Computed values

r2SCAN predicts that Y2Au7Al12 (P-3) has a L* of 81, an a* value of 0.00, a CIELAB yellow-blue coordinate b* of 1 and a C* of 1.
r2SCAN+U gives Cr2GeO4F2 (No. 62) a pressure coefficient of the band gap dE_g/dP of 21.5 meV/GPa, a theoretical hydrostatic deformation potential of the gap (dE_g/dlnV) of -2.62 eV, a theoretical volume deformation potential of the minimum direct band gap of -2.79 eV, a d(log moment)/d(log volume) of 0.09 and a bulk modulus −V(∂P/∂V) of 122 GPa.